Computed values

1. Cu (Fm-3m), ordered alloy with Os substituting for 1 of 16 Cu atoms, neutral Cu15Os cell of symmetry Im-3m, in tension along [110], other stresses relaxed: RPBE (remark: not checked against measurements; earlier instabilities weren't tested; too small to tell from the k-mesh's error) solute-induced relative change in the host's ideal strength in tension -0.1 %